Simulation summary

compound  space group  functional  remark  formation energy [eV/atom]
V2Ti2SiC2  C2/m  MACE-MPA-0 (machine-learned potential)  doubtful: it relaxed to a cell whose proportions differ from the given one's by over 8%  -0.50
Co4Fe  I4/m  GGA-PBEsol  -  0.06
MoUC2  Pnma  PBEsol+D3(BJ)-ATM+SOC  doubtful: it includes the strain energy of another functional's geometry  -0.35
Ca2Mg3ZnIn  P-1  GGA-PBEsol  -  -0.21
AlCo3WTi2Ge2  Pm  r2SCAN meta-GGA  doubtful  -0.27
Bi2Mn2Ba  P21/m  SevenNet-l3i5 (machine-learned potential)  not the ground state; doubtful: it relaxed to a cell whose proportions differ from the given one's by over 8%  -0.14
Ti2Te3  C2/m  PET-OMAD-S (machine-learned potential)  -  -0.76
BeCd5S3Te3  Cm  GGA-PBEsol  -  -0.49
Ti3Nb2Al2  R-3m  DFT-LDA  -  -0.23
NiCo2  I4/mmm  MS1  doubtful: it includes the strain energy of another functional's geometry  -0.10
GaZn4Ca5  P4/mmm  r2SCAN meta-GGA  -  -0.28
IrMn2O4  Cmmm  rSCAN  doubtful: it includes the strain energy of another functional's geometry  -1.48